Computed values

- bare θ-TaN(0001), ending in Ta, ordered monolayer of the thiol C8H18S (R-SH → RS* + ½ H2, R = octyl), 5.38 molecules per nm², 2 per cell: rev-vdW-DF2 count of tail torsion angles in the gauche state 0 per cell, average number of bonds formed with the substrate 3 per molecule, bond length ⟨r(S_mol–Ta_surf)⟩ 2.52 angstrom
- clean Ag(111), ordered monolayer of the sulfonic acid C4H10O3S (R-SO3H → RSO3* + ½ H2, R = butyl), 3.97 molecules/nm², 2 per cell: rev-vdW-DF2 count of tail torsion angles in the gauche state 0 per cell, average number of bonds formed with the substrate 3 per molecule, bond length ⟨r(O_mol–Ag_surf)⟩ 2.36 angstrom